Computed values

VPt/β-Ga2O3(-201) Schottky contact by r2SCAN → interface energy 1.03 J/m²
SnS on HfS2 by HSE06 with r2SCAN's spin-orbit shift → theoretical lower sheet's gap 2.007 eV, theoretical upper sheet's gap 2.126 eV
nickel(111) [Fm-3m] on lithium phosphide (0001) [P6_3/mmc] by r2SCAN+rVV10 (remark: this method failed a lab check: work of separation) → work of separation 1.62 J/m²
P3112 V6C5(0001) on P63/mmc WB2(0001) by r2SCAN+rVV10 → work of separation 6.81 J/m², shortest distance across 2.10 Å, contact potential 0.51 eV
Pm-3m ZrRu(110) on Pnma YF3(111) by r2SCAN+rVV10 (remark: this method failed a lab check: work of separation) → work of separation 1.29 J/m²
germanium/GaSb0.1875As0.8125 heterojunction, pseudomorphic on Ge(110) by HSE06 + spin-orbit coupling → hole barrier from the first layer into the second 0.268 eV, theoretical first layer's gap 0.716 eV, theoretical second layer's gap 1.043 eV
indium nitride (11-20) [P6_3mc] on tantalum borate (100) [I4_1/amd] by r2SCAN+rVV10 → work of separation 1.12 J/m², shortest distance across 2.09 Å, interface dipole -0.88 eV
calcium stannate (0001) [R-3]/titanium dioxide (101) [P4_2/mnm] junction by r2SCAN+rVV10 with HSE06 band edges → valence offset (film less substrate) 1.72 eV, conduction offset (film less substrate) 3.15 eV
silver(001)/rutile-structured germanium dioxide (101) by r2SCAN+rVV10 (remark: this method failed a lab check: a work of adhesion's change between two substrates) → work of separation 1.19 J/m², work of adhesion (at most twice the metal's surface energy) 1.19 J/m², contact angle 95 degrees
Ga2AsP(001) [P-4m2] [zincblende (100)]/Al5C3N(0001) [P6_3/mmc] junction by r2SCAN+rVV10 with HSE06 band edges → valence offset (film less substrate) 0.87 eV, conduction offset (film less substrate) 0.33 eV
nickel monoaluminide (110)/tin dioxide (100) by r2SCAN+rVV10 (remark: the interface didn't stay intact) → spacing 0.78 Å
germanium/Ge0.59375Si0.40625 heterojunction, pseudomorphic on Si0.34375Ge0.65625(001) by HSE06 + spin-orbit coupling → electron barrier from the first layer into the second -0.180 eV, hole barrier from the first layer into the second 0.397 eV, theoretical first layer's gap 0.697 eV, theoretical second layer's gap 0.914 eV